Calculated properties

| crystal | case | theory | remark | energy change of the surface reaction, each species adsorbed on its own [eV] |
|---|---|---|---|---|
| reaction chain-C6* → CCCC* + C2* on Ni-terminated δ-Ni2Si(100) (axes b < a < c) | chain-C6: a chain of bare carbon atoms | rev-vdW-DF2 | not checked against measurements | 0.45 |